compound; space group; system; functional; remark; result
ordered Si₀.₅Sn₀.₅; Imm2, orthorhombic; neutral tin vacancy (V_{Sn}) (site 3 of 5), 30-atom host supercell, Sn-rich regime; vdW-DF-cx; doubtful: it includes the strain energy of another functional's geometry; formation energy 1.71 eV
ordered CdS₀.₈Se₀.₂; Cm, monoclinic; neutral cadmium vacancy (V_{Cd}) (site 4 of 5), 30 atoms/cell; r²SCAN; -; "mean outward shift of the defect site's first shell of neighbours -0.100 Å; largest shift of a host atom 0.279 Å"